* RuRhCdSn (F4̄3m, No. 216): rev-vdW-DF2 bulk modulus B 174 GPa